Calculated properties

Calculations on monoclinic Ga3AlN4 in Cm (ε_[001] = +1.5%, uniaxial) with SevenNet-0 (machine-learned potential) yield an energy relative to the unstrained cell of 1.995 meV/atom and a uniaxial stress, positive in tension of 3.743 GPa.
Calculations on CaBi2SnO6 in R-3 (-0.75% biaxial strain in the (0001) plane) with PBE+D3(BJ) yield an energy relative to the unstrained cell of 1.167 meV/atom and a mean in-plane stress, positive in tension of -1.691 GPa.